Computed values

formula; space group; system; functional; density of states within about 0.4 eV of the Fermi level [states/eV per atom]
Ga1 Ge1 Mg2; P21/m; neutral Ga self-interstitial, supercell of 32 atoms; LDA; 0.295
As3 Ni4 Y2 Zn1; C222; -; r2SCAN+rVV10; 0.537